Computed values

Formula  Functional  Remark  Conduction-edge offset (barrier for electrons) [eV]  Valence-edge offset (barrier for holes) [eV]
film of a-Y0.7Nd0.3O1.5 on monolayer WSe2  r2SCAN with hybrid band edges  a learned potential made the glass; this method failed its lab check; 4f levels left out  2.738  0.817